compound; case; functional; remark; log10 of the uptake rate ratio of Co(0001) to SiO2 at 250 °C; log10 of the uptake rate ratio of Co(0001) to SiO2 at 350 °C
Co(0001) (clean) vs. a-SiO2 (4.1 OH nm⁻²); initial uptake of Hf(NO3)4 with no inhibitor, precursor partial pressure 10 Pa; transition-state theory on r2SCAN+rVV10 (no better than guessing on published processes); "this method missed its lab check on sticking probabilities; first steps on ideal surfaces, not a film's selectivity; one patch of a glass that a learned potential made; the slab has a lower form; this approach missed its lab check on selectivity; uptake on Co(0001) may be too high"; 2.6; 3.2